Q: What does HSE06 hybrid DFT give for the (110) surface of Pb5S3Se2 (space group I4/mmm) (9.0 Å film)?
A: The electron affinity (EA) is 3.3 eV.

Q: What does r2SCAN meta-GGA give for a (110) thin film of CrZn4 (slab thickness ca. 13 Å, Miller indices {210} in the underlying cubic lattice, Cu substitution at the outermost Zn positions)?
A: The calculated bandgap energy is 0.0 eV.

Q: What does r2SCAN+rVV10 give for vacancy-ordered double perovskite Rb2HfCl6(111) surface (17.5-Å-thick slab)?
A: The electron affinity (EA) is 2.6 eV.

Task: estimate the MS-B86bl result for a neutral Cd vacancy in CdGa2O4 (space group P-42m) (28-atom cell, from the pure elements) (remark: doubtful: it includes the strain energy of another functional's geometry).
Answer: defect formation enthalpy ΔHf 4.6 eV

Q: What does DFT-LDA give for the (010) surface of Mg2CdSe3 (space group Cc) (19.0 Å film)?
A: The electron affinity (EA) is 4.3 eV.

Q: What does PBEsol+D3(BJ) give for an ultrathin sheet of Bi2Sb2S3Te3?
A: The E_vac − E_VBM is 5.1 eV.

Task: estimate the HSE06 hybrid DFT result for K2SrCd2O4(010) surface (space group No. 12) (5.6-Å-thick slab).
Answer: calculated minimum direct band gap 2.704 eV

Task: estimate the rVV10 result for BiInSb2Te6 (space group No. 8).
Answer: DOS within ~0.4 eV of EF 0.214 states/eV per atom

Task: estimate the HSE06 hybrid DFT result for a neutral As-on-P antisite (site 1 of 2) in Al4P3As (space group Pmm2) (32-atom cell).
Answer: average outward displacement of the defect's nearest neighbors 0.061 Å and displacement d_max of the most displaced host atom 0.062 Å

Q: What does GGA-PBEsol give for Sc2RuNi (space group Fm-3m)?
A: The DOS within ~0.2 eV of EF is 0.431 states/eV per atom, the avg. Fermi velocity vF is 4.358 10⁵ m/s, the Voigt–Reuss–Hill shear modulus is 60.20 GPa, the VRH-averaged elastic modulus E is 158.0 GPa, the c11 is 216.9 GPa and the c12 is 101.6 GPa.

Q: What does PET-MAD-S 1.6 (machine-learned potential) give for K2CuNbSe4 (space group Fddd)?
A: The atomic volume is 30 Å³/atom.

Q: What does HSEsol give for a neutral indium monovacancy (V_In) in Ta4InC2As (space group No. 187) (32 atoms/cell)?
A: The DOS within ~0.4 eV of EF is 0.302 states/eV per atom.